optB88-vdW//rev-vdW-DF2 run on surface reaction MoOF_ads → MoF_ads + O_ads on single-crystal Mo(110) (remark: this method puts whole depositions too far uphill) finished: reaction energy with each species adsorbed separately = -0.11 eV
rev-vdW-DF2 run on AlH3* → AlH2* + H* on Al/Ir-terminated IrAl(110) (remark: this method puts whole depositions too far uphill; a bond is so stretched that an adsorbate may be little more than its pieces) finished: reaction energy with each species adsorbed separately = -0.21 eV
r2SCAN+rVV10//rev-vdW-DF2 run on surface reaction CHCHCH(O)CHCCC_ads → CCHCH(O)CHCCC_ads + H_ads on single-crystal Ru(10-11) (remark: not checked against measurements) finished: reaction energy with each species adsorbed separately = -0.84 eV
HSE06-D3(BJ)//r2SCAN+rVV10 with a ωB97M-V cluster correction run on (101)-oriented alpha-cristobalite SiO2 with a silanol number of 4.9 OH/nm2 (all single silanols), reaction O-SiH3* + H → O-SiH2* + H2 (hydrogen abstraction by a radical; following O-H* + SiH3(NiPr2) → O-SiH3* + HNiPr2; the grafted Si is bonded to one O of the surface), periodic cell with a 1.63 nm² cross section (remark: not checked against measurements) finished: E(separated products) − E(separated reactants) = -0.45 eV, reaction energy from isolated reactants to adsorbed products (before desorption) = -0.53 eV, gaseous product desorption energy = 0.08 eV
rev-vdW-DF2//r2SCAN+rVV10 run on Cu2O(100) with 5.6×10¹⁴ cm⁻² bridging OH (copper native oxide model), reaction MoCp2H2 → MoH(C5H5)2* + H* (MoCp2H2 = bis(cyclopentadienyl)dihydridomolybdenum), lateral cell area: 1.43 nm² (remark: not checked against measurements) finished: ΔE, separated reactants → adsorbed products, annealed surface = -0.71 eV
RPBE//rev-vdW-DF2 run on the reaction SiBr3Cl* → SiBr3* + Cl* on Si-terminated C49-TiSi2(021) (axes a < c < b) (remark: not checked against measurements) finished: reaction energy with each species adsorbed separately = -0.68 eV
RPBE//r2SCAN+rVV10 run on adsorbate-free rutile-type TiO2(110), etch step HBr(g) → Br (on 1 Ti) + H (on 1 O) (HBr splitting its H-Br bond, starting over Ti and O), lateral cell area of 1.15 nm² (remark: not checked against measurements; sensitive to the slab's thickness) finished: ΔE from the separated reactants to the product = -0.74 eV
r2SCAN+rVV10//rev-vdW-DF2 run on CH3CHCHC(CH3)O* → CH3CCHC(CH3)O* + H* on Al/Rh-terminated RhAl(110) (remark: not checked against measurements) finished: reaction energy with each species adsorbed separately = 0.21 eV